Computed values

Formula, Case, Theory, Remark, Ti-Cl distance at the transition state (a bond that the reaction forms) [Å], N-H distance at the transition state (a bond that the reaction forms) [Å], Scissile Cl–H bond length in the transition structure [angstrom], "Ti-N distance at the transition state (a bond that the reaction breaks, shortest of 3) [Å]", "Ti-N distance at the transition state (a bond that the reaction breaks, longest of 3) [Å]"
"NH2/NH-terminated β-Si3N4(0001) (6.0 NH2/nm², 6.0 NH/nm²)", "etch step (*N)TiF3 + HCl(g) → *NH + TiClF3(g) (HCl breaking the last Ti-N back bond; once the site has reacted with 2 HF; Ti in place of the reacting Si atom; the site also has a dative bond to *NH; the site also has a dative bond to *NH2), 1.50 nm² surface cell", r2SCAN+rVV10, the reference surface relaxed to a lower form, 2.60, 2.11, 1.36, 2.09, 4.10